Computed values

NaAcS2 [R-3m] by r2SCAN+rVV10 -> formation energy -2.10 eV per atom
CsNb2O5 [#62], (001) face, slab: large by r2SCAN -> adsorption energy of CO by r2SCAN -0.19 eV
SrTi(BO3)2 [R-3] by r2SCAN+rVV10 -> volume 11.1 Å³ per atom
Ga2Ir3Se4 [#14], (100) face by r2SCAN -> surface energy 0.87 J/m²